Computed values

Ca2Rh3Pt [R-3m], Co substituting for Rh, 1 in 12 by r²SCAN → density of states within about 0.4 eV of the Fermi level 0.662 states/eV per atom, spin polarisation near the Fermi level -8.83 %, net spin moment of the cell 2.454 μB, largest spin moment on one atom 1.951 μB
NaAcFeH6 [P3m1, trigonal], neutral hydrogen interstitial, 27-atom cell by PBEsol → net spin moment of the cell 0.999 μB, largest spin moment on one atom 0.215 μB
NbNiSn [P6_3/mmc, hexagonal], antimony at the tin position, 1 in 12 by r²SCAN → substitution energy 0.0 eV
BaAg2SnS2Se2 [C2] by HSE06 → theoretical band gap 1.2 eV
HfTaNb2Ni4Si8 [I4mm, tetragonal] by MACE-MPA-0 (machine-learned potential) → shear modulus (Hill average) 97.29 GPa, Young's modulus (Hill average) 244.7 GPa, highest zone-centre vibration of the computed cell 383.2 cm⁻¹, energy of mixing from HfNbNi2Si4 and TaNbNi2Si4 in the P4mm structure -1.050 meV/atom, Poisson's ratio (Hill average) 0.257, longitudinal speed of sound in a polycrystal 6.370 km/s
V5Si3 [P6_3/mcm, hexagonal], titanium at the vanadium position (15-fold site), 1 in 20 by r²SCAN (remark: doubtful: two programs disagree under PBEsol) → net spin moment of the cell 0.403 μB
TiAl2 [I4_1/amd, tetragonal], zinc at the titanium position, 1 in 8 by HSEsol → density of states within about 0.4 eV of the Fermi level 0.330 states/eV per atom
Ta2Mo4RuIr [Pmmm, orthorhombic] by r²SCAN → formation energy -0.1 eV per atom
InGa3P3As [R3m, rhombohedral], (11-20) slab, 7.9 Å film by PBEsol → ionization potential 5.2 eV
Ni5In3Sn2 [Cmcm, orthorhombic] by PBEsol → elastic Debye temperature 342.4 K
Nb2Te [P4/nmm], neutral Nb vacancy (13-fold site), 24-atom cell, Te-rich by r²SCAN+D3(BJ) → formation energy 1.4 eV
Ag2In4BiSbTe4 [C222] by BEEF-vdW → bulk modulus 31 GPa
ordered BaAs1.5P1.5 [Cm, monoclinic] by HSE06 → theoretical band gap 1.1 eV
SrCaMg4As2P2 [Cmmm, orthorhombic] by LDA (remark: doubtful: it includes the strain energy of another functional's geometry) → energy of mixing from SrMg2AsP and CaMg2AsP in the Cmmm structure 1.569 meV/atom
ZrTi2Al5 [I4/mmm], Ge substituting for Al (next to 8 Al and 4 Zr), 1 in 25 by MACE-MPA-0 (machine-learned potential) → substitution energy 0.4 eV
Ta4Cr3 [Cmmm, orthorhombic], tungsten at the tantalum position (15-fold site), 1 in 16 by PBEsol+DMFT → largest lasting moment of a d shell in the paramagnet 0.210 μB, largest instantaneous moment of a d shell 1.988 μB